Calculated properties

Formula; Space group; Case; Functional; Remark; Result
strontium hexafluorogermanate (SrGeF6); Fm-3m, No. 225; (111) plane strained biaxially by +1.2%; DFT-PBEsol; -; "average electronic part of the relative permittivity 1.874; direction-averaged n(0) 1.369; birefringence n∥ − n⊥ relative to the optic axis -0.005; min. optical phonon freq. at Γ (imag. as negative) -26.15 cm⁻¹"
AgPdO2; P63/mmc, No. 194; -; DFT-HSE06; -; theoretical electronic band gap 0.00 eV
SbTe2Se3; Pm; -; DFT-r2SCAN; doubtful: the cell and its end members may not have kept one structure; alloy formation enthalpy from the P2/m parent compounds SbTe5 and SbSe5 -43.01 meV/atom
GaB3As3Sb; Cm; -; DFT-HSE06; -; N(E) within ~0.2 eV of EF 0.027 states/eV per atom
tristrontium aluminate (Sr3Al2O6); I4/mmm, No. 139; (001) plane strained biaxially by +0.8%; DFT-PBEsol; -; "E_strained − E_unstrained 1.414 meV/atom; average in-plane stress (σxx + σyy)/2 (tensile > 0) 2.413 GPa"
Sr5Mg; P4/mmm; -; PET-OMat-S (machine-learned potential); -; min. optical phonon freq. at Γ (imag. as negative) 39.46 cm⁻¹
Hf3S; R-3c, No. 167; -; DFT-HSE06; -; ΔEf -0.69 eV per atom
PbMgSSe; C2/m, No. 12; -; DFT-PBEsol; -; "hole effective mass mh* harmonically averaged over directions 0.650 m_e; Voigt–Reuss–Hill shear modulus 30.94 GPa; E_VRH 79.60 GPa; Poisson's ratio (Voigt–Reuss–Hill average) 0.286; longitudinal sound speed in the polycrystalline material 4.078 km/s; polycrystalline shear wave velocity 2.231 km/s"
Ga6InP7; R3m, No. 160; under an applied pressure of 4 GPa; DFT-PBEsol; -; theoretical electronic band gap 1.04 eV
Ni4PdCr; F-43m, No. 216; -; DFT-PBEsol; not the ground state; ΔEf 0.10 eV per atom
Ir2Nb; I41/amd, No. 141; -; PET-OMat-S (machine-learned potential); -; mean atomic volume 16.3 Å³ per atom
beryllium telluride (BeTe); P42/mnm, No. 136; uniaxially strained by -1% along [110]; DFT-PBEsol; -; "E_strained − E_unstrained 0.388 meV/atom; longitudinal stress in uniaxial tension (+) or compression (−) -0.531 GPa"